Simulation summary

Co₄Au (I4/m, tetragonal), ferromagnetically ordered by r²SCAN -> magnetic moment 1.51 μB/atom
Ni₂Cr₃O₈ (Cmc2₁, orthorhombic) by PBE+U -> magnetic moment 0.15 μB/atom
Mn2CuAu3 (Cmmm) by GGA-PBEsol -> magnetic moment 0.00 μB/atom
Fe₂Pd₂Ni₃ (C2/m, monoclinic), (001) in-plane biaxial strain of +1.6% by r²SCAN -> magnetic moment 1.27 μB/atom
FePd₄Ni₄ (C2/m, monoclinic), (100) in-plane biaxial strain of -2% by r²SCAN -> magnetic moment 0.88 μB/atom
Mn₃B₄ (Immm, orthorhombic), +2% biaxial strain in (010), no Poisson relaxation by r²SCAN -> magnetic moment 0.99 μB/atom
USb (Fm3̄m, cubic) by r²SCAN -> magnetic moment 1.44 μB/atom
Ir₃Co (I4/mmm, tetragonal), [001] axis strained by +2%, remaining dimensions unchanged by r²SCAN -> magnetic moment 0.66 μB/atom
Li2EuGeS4 (I-42m), -0.75% biaxial strain in the (100) plane by M05-2X -> magnetic moment 0.88 μB/atom
NiTeMoO₆ (P2₁2₁2, orthorhombic) by HSE (remark: not the ground state) -> magnetic moment 0.22 μB/atom
SrSc2FeO6 (R-3) by DFT-LDA -> magnetic moment 0.20 μB/atom
Ni₅LiP (P4/mmm, tetragonal), uniaxially strained by +1.5% along [110] by GGA-PBEsol -> magnetic moment 0.07 μB/atom
MnAs₂Se₂ (P3̄m1, trigonal) by rMS-RPBEl -> magnetic moment 0.50 μB/atom
GdNbO4 (C2/c), +2% biaxial strain in the (001) plane by r²SCAN -> magnetic moment 1.17 μB/atom
Mo7Co (Im-3m) by HSE -> magnetic moment 0.38 μB/atom
WCrSi₄C₆ (P3m1, trigonal), (0001) in-plane biaxial strain of +2.4% by MS0 -> magnetic moment 0.17 μB/atom
Ba₄TiRuO₈ (Cmmm, orthorhombic) by GGA-PBEsol -> magnetic moment 0.14 μB/atom
Sr₂IrO₄ (P4/mmm, tetragonal), (100) in-plane biaxial strain of -3% by HSE -> magnetic moment 0.00 μB/atom [measured: unstrained Sr2IrO4 (I41/acd): saturation moment per atom = 0.02 μB (weak ferromagnetic moment from spin canting, approximate)]
Mn₃NiAl₄ (C2/m, monoclinic) by GGA-PBEsol -> magnetic moment 0.65 μB/atom
C₁₂H₁₄MnN₄O₁₄ (P1̄, triclinic) by LDA+U -> magnetic moment 0.11 μB/atom
Co₈Ag (I4/mmm, tetragonal) by r²SCAN -> magnetic moment 1.58 μB/atom
RuNi₂Pt₂Pd (P4/mmm, tetragonal), (001) in-plane biaxial strain of -2% by GGA-PBEsol -> magnetic moment 0.22 μB/atom
Ba₃IrO₆ (Fm3̄m, cubic) by vdW-DF-C09 -> magnetic moment 0.26 μB/atom
CuSnGeO₅ (C2/c, monoclinic), in the CdSnGeO₅ lattice by r²SCAN -> magnetic moment 0.12 μB/atom
MoPt₃ (Pm3̄m, cubic), +1.5% biaxial strain in (001), no Poisson relaxation by DFT-LDA -> magnetic moment 0.00 μB/atom
Mn₃Sn₂ (Pnma, orthorhombic), -2.25% biaxial strain in (001), no Poisson relaxation by HSE12 -> magnetic moment 2.53 μB/atom
Ti₃Pd₂PtIn₃ (P6̄2m, hexagonal) by DFT-LDA -> magnetic moment 0.00 μB/atom
Pd5Mn2Sb (I4/mmm) by r2SCAN+rVV10 -> magnetic moment 0.00 μB/atom
MnTi2S4 (C2/m), at 2 GPa by optB88-vdW -> magnetic moment 0.40 μB/atom
MoMn3B4 (Pm) by r²SCAN -> magnetic moment 0.93 μB/atom
Eu2H3Cl (P-3m1), +0.8% biaxial strain in the (0001) plane by HSE -> magnetic moment 2.33 μB/atom
KVS₂O₈ (C2/m, monoclinic) by DFT-LDA -> magnetic moment 0.17 μB/atom